DFT results

Formula, Space group, System, Method, Result
LaBiAl₂O₆, "P-3m1, No. 164", -, DFT (PBE), formation energy per atom -2.47 eV atom⁻¹
ordered Ga₀.₅Al₀.₅P₀.₅Sb₀.₅, "R3m, No. 160", -, DFT (PBE), reciprocal of the direction-averaged inverse hole effective mass 0.136 m₀; modulus of rigidity (Hill average) 36.57 GPa; VRH-averaged elastic modulus E 91.23 GPa; single-crystal elastic constant C11 116.2 GPa; single-crystal elastic constant C12 35.73 GPa
lead monoselenide, "Cmcm, No. 63", -, rev-vdW-DF2, energy relative to the rock-salt phase 45.48 meV per atom
Cu₃ZnO₄, "Pm-3m, No. 221", -, DFT (PBE), formation energy per atom -0.65 eV atom⁻¹
TlYS₂, "R-3m, No. 166", -, RPBE, average volume per atom 27.6 Å3/atom
InGa2P3, P63mc, on the lattice of InGa2As3, PET-OMat-S (machine-learned potential), modulus of rigidity (Hill average) 35.56 GPa; VRH-averaged elastic modulus E 79.46 GPa; single-crystal elastic constant C11 83.74 GPa; single-crystal elastic constant C12 14.05 GPa; single-crystal elastic constant C13 4.43 GPa; single-crystal elastic constant C33 98.30 GPa
B2 TiRu, "Pm-3m, No. 221", -, optB88-vdW, average DOS within approximately ±0.2 eV of the Fermi level 0.268 states/eV per atom; average Fermi velocity 6.983 10⁵ m/s; modulus of rigidity (Hill average) 106.9 GPa; VRH-averaged elastic modulus E 276.2 GPa; single-crystal elastic constant C11 419.1 GPa; single-crystal elastic constant C12 122.3 GPa
WRuN, "P4/nmm, No. 129", -1.2% axial strain in the [100] direction, DFT (PBEsol), average DOS within approximately ±0.2 eV of the Fermi level 0.690 states/eV per atom; elastic strain energy 2.686 meV per atom; tension-positive uniaxial stress -6.470 GPa